Calculations on LaPdSb2 (P4/nmm) with r²SCAN+rVV10 yield a heat of formation of -0.99 eV atom⁻¹.
Calculations on Pd₃ZnIn₂ (P3̄m1) with r2SCAN meta-GGA yield a heat of formation of -0.55 eV atom⁻¹.
Calculations on Sn(SO4)Br2 (P-1) with r²SCAN+rVV10 yield a heat of formation of -1.27 eV atom⁻¹.
Calculations on BeB₂S₄ (Pc) with r2SCAN meta-GGA yield a heat of formation of -0.66 eV atom⁻¹.